{"compound": "monoclinic HfO2", "space_group": "P21/c", "system": "La on Hf's site next to a vacancy of O, on the O site with 3 Hf neighbours at a mean 2.08 Å, net spin 0 μB at charge -1 and 1 μB at charge -2", "method": "HSE06 + one-dimensional multiphonon theory", "remark": "such values missed their lab check badly, and real capture can be far faster", "direct multiphonon capture cross-section at 300 K (electron capture at charge -1) [cm²]": 4.9e-18, "direct multiphonon capture cross-section at 150 K (electron capture at charge -1) [cm²]": 3.7e-19, "direct multiphonon capture cross-section at 450 K (electron capture at charge -1) [cm²]": 1.8e-17, "direct multiphonon capture coefficient at 300 K (electron capture at charge -1) [cm³/s]": 4.6e-11, "activation energy of the capture cross-section near 300 K (electron capture at charge -1) [eV]": 0.09}
{"compound": "β-silicon nitride", "space_group": "P6_3/m, hexagonal", "system": "Ir at an interstitial site (Ir_i), overall spin moment 1 μB when the defect charge is 0, 0 μB when it is -1", "method": "HSE06 + one-dimensional multiphonon theory", "remark": "the carrier changes its orbital on the way; such values missed their lab check badly, and real capture can be far faster", "direct multiphonon capture cross-section at 300 K (electron capture at charge 0) [cm²]": 9.7e-19, "direct multiphonon capture cross-section at 150 K (electron capture at charge 0) [cm²]": 3e-19, "direct multiphonon capture cross-section at 450 K (electron capture at charge 0) [cm²]": 2.5e-18, "direct multiphonon capture coefficient at 300 K (electron capture at charge 0) [cm³/s]": 1.3e-11, "activation energy of the capture cross-section near 300 K (electron capture at charge 0) [eV]": 0.06}